formula & symmetry & method & result \\
\hline
Rb$_{3}$Mn$_{2}$Br$_{7}$ & I4/mmm & r²SCAN+U+rVV10 & hole mass (in the ab plane) 4.5 m_e; hole mass (along c) 3.2 m_e \\
Y$_{2}$OCl$_{3}$ & C2/m & r²SCAN+rVV10 & hole mass (at 4° from [10−1]) 17 m_e; hole mass (along b) 22 m_e; hole mass (at 20° from the normal to the ab plane) 43 m_e \\
Ba$_{2}$ZrMoO$_{6}$ & I4/mmm & r²SCAN+U & hole mass (in the ab plane) 4.8 m_e; hole mass (along c) 4.3 m_e \\
NiCr$_{2}$PaO$_{8}$ & I$\bar{4}$m2 & r²SCAN+U & hole mass (in the ab plane) 5.2 m_e; hole mass (along c) 0.71 m_e \\
AuAlSe$_{2}$ & Ibam & r²SCAN+rVV10 & hole mass (along c) 0.16 m_e; hole mass (along b) 0.54 m_e; hole mass (along a) 0.83 m_e \\
C$_{4}$H$_{6}$O$_{4}$ & P2$_{1}$/c & r²SCAN+rVV10 & hole mass (at 2° from [10−1]) 4.8 m_e; hole mass (along b) 14 m_e; hole mass (at 7° from [101]) 45 m_e \\
YGaS$_{3}$ & Ama2 & r²SCAN+rVV10 & hole mass (along b) 0.66 m_e; hole mass (along a) 2.2 m_e; hole mass (along c) 4.2 m_e \\
Rb$_{2}$RuBr$_{4}$Cl$_{2}$ & C2/m & r²SCAN+rVV10 & hole mass (along b) 1.7 m_e; hole mass (at 22° from [101]) 36 m_e \\